DFT results

* TlNdS2 [R-3m, no. 166], neodymium vacancy: r²SCAN+rVV10 with HSE06 band edges (remark: further charges may be stable; 4f levels left out) transition level above valence band (+1/-2) 0.04 eV, transition level below conduction band (+1/-2) 2.12 eV, transition level above valence band (-2/-3) 0.09 eV, transition level below conduction band (-2/-3) 2.07 eV
* (001)-oriented Cu10Hg3Zn2Sn5S20 surface [C2, no. 5], a half-occupied layer of Hg termination above S, Cu, S, Sn, S, Cu, S, Hg, S, Cu, S, Sn and S, from the bulk band edges: r²SCAN electron affinity 4.89 eV